First-principles data

Calculations on the etch step (*Si)2(*SiH)CH + HCl(g) → (*Si)2CH2 + *SiHCl (HCl breaking the C-Si dimer bond; C in place of the reacting Si atom) on Si(100)-(2×1), with one H on each dimer atom (1.18 nm² cell) with HSE06-D3(BJ)//r2SCAN+rVV10 with a CCSD(T) cluster correction (remark: not checked against measurements) yield a binding energy of the reactant to the surface (negative if bound) of -0.27 eV and an energy of the product state with respect to the non-interacting reactants of -1.81 eV.